Simulation summary

According to DFT-r2SCAN, O27 Sc1 Sr26 (space group #225) has a calculated density of 5.03 g/cc, a ΔE vs. competing phases of 25 meV/atom, an E<sub>coh</sub> per atom of 5.33 eV atom⁻¹ and an electronic density of states at the Fermi level N(E<sub>F</sub>) of 0.10 per eV per atom.
According to r2SCAN+rVV10, chalcopyrite ZnSnSb<sub>2</sub> has a calculated density of 5.72 g/cc, a ΔE vs. competing phases of -41 meV/atom and an E<sub>coh</sub> per atom of 2.77 eV atom⁻¹. As measured, it has a density of 5.752 g/cm³ (chalcopyrite, X-ray).
At the DFT-r2SCAN level, beta-CsBiS<sub>2</sub> shows a calculated density of 4.86 g/cc, a ΔE vs. competing phases of 10 meV/atom and an E<sub>coh</sub> per atom of 3.11 eV atom⁻¹.
According to DFT-r2SCAN, Cu1 Na1 O2 (space group #12) has a calculated density of 4.34 g/cc, a ΔE vs. competing phases of -83 meV/atom and an E<sub>coh</sub> per atom of 3.81 eV atom⁻¹.
According to DFT-r2SCAN, Ir3 Mn1 (space group #194) has a calculated density of 18.88 g/cc, a ΔE vs. competing phases of 54 meV/atom, an E<sub>coh</sub> per atom of 6.35 eV atom⁻¹ and an electronic density of states at the Fermi level N(E<sub>F</sub>) of 0.95 per eV per atom.
At the DFT-r2SCAN level, Ca1 Rh3 Sc2 (space group #123) shows a calculated density of 6.92 g/cc, a ΔE vs. competing phases of 3 meV/atom, an E<sub>coh</sub> per atom of 5.26 eV atom⁻¹ and an electronic density of states at the Fermi level N(E<sub>F</sub>) of 0.32 per eV per atom.
According to DFT-r2SCAN, Ac1 O4 Ta1 (space group #36) has a calculated density of 9.17 g/cc, a ΔE vs. competing phases of -85 meV/atom and an E<sub>coh</sub> per atom of 7.31 eV atom⁻¹.
At the r2SCAN+rVV10 level, NaLaS2 (space group I41/amd) shows a calculated density of 3.73 g/cc, a ΔE vs. competing phases of -42 meV/atom and an E<sub>coh</sub> per atom of 5.01 eV atom⁻¹.